With PBEsol, we obtain for O substituting for N (next to 3 Hf and 3 Ti) in HfTiVN3 [P3m1] (16.7% O) an electronic density of states near the Fermi level (within about 0.4 eV) of 0.515 states/eV per atom.

Calculations on the (100) surface of PdNiGe [Pmn21] (5.8 Å film) with PBE (remark: doubtful: it includes the strain energy of another functional's geometry) yield a surface energy of 1.21 J/m2.

Calculations on a (001)-oriented surface of LiAlO2 [P41212, #92] (7.8 Å thick film) with PBEsol yield a CBM depth below vacuum of 2.56 eV.

Calculations on an Al substitutional on Ga (site 2 of 8) in ordered GaSe0.875S0.125 [Cm, #8] (1/16 substitution) with PBE+D3(BJ) yield a substitution energy of -0.36 eV.

Calculations on a neutral Pt vacancy (site 2 of 3) in Pt3S2Se4 [P3m1, #156] (36-atom supercell, referenced to the pure elements) with r2SCAN (remark: doubtful: it includes the strain energy of another functional's geometry) yield a formation energy E_f of 3.07 eV.

Calculations on a (001)-oriented surface of CaSeO4 [I41/a, #88] (5.8 Å thick film) with PBE yield a CBM depth below vacuum of 4.42 eV.

With r2SCAN, we obtain for ScBi2AlO6 [R3, #146] a G_H of 54.73 GPa, an E_VRH of 140.5 GPa, a second-order elastic constant C11 of 235.9 GPa and a second-order elastic constant C12 of 111.0 GPa.

Calculations on CdI2 [R-3m, #166] with PBE+D3(BJ) yield a unit cell dimension a of 4.244 Å, a unit-cell parameter c of 61.30 Å, a mass per unit volume of 5.723 g/cm^3, an average nearest-neighbor distance of 3.001 Å and an avg. interlayer spacing of 6.811 Å. In experiments on CdI2 (α (C6), P-3m1), the density is 5.67 g/cm³.

Calculations on the (110) surface of HfTiRuCu [P4mm] (6.6 Å film) with SevenNet-l3i5 (machine-learned potential) yield a surface energy of 1.50 J/m2.

With BLYP, we obtain for a (001)-oriented surface of rocksalt YN [Fm-3m, #225] (7.3 Å thick film) (remark: doubtful: it includes the strain energy of another functional's geometry) a surface energy of 0.87 J/m2.

With CHGNet 0.3.0+D3(BJ) (machine-learned potential), we obtain for the (001) surface of B20 RhSi [P213] (4.7 Å film) a surface energy of 1.29 J/m2.

Calculations on a (001)-oriented surface of ordered Hf0.5Zr0.5O2 [P21/c, #14] (5.3 Å thick film) with HSE06@PBE yield a calculated direct band gap of 5.356 eV.

Calculations on InGaAlAs3 [Imm2, #44] with r2SCAN+D3(BJ) yield an electron effective mass m* of 0.07 m₀.

With LAK, we obtain for TeSe5 [C2, #5] (remark: doubtful: it includes the strain energy of another functional's geometry) a mixing energy relative to Te and Se in the P3121 structure of 3.363 meV per atom.

Calculations on a (010)-oriented surface of NbVO5 [Cm, #8] (5.6 Å thick film) with PBEsol yield an ionisation energy of 6.51 eV.

With r2SCAN+D3(BJ)-ATM, we obtain for Cu5Ag3 [I4/mmm, #139] an enthalpy of formation of 0.14 eV per atom.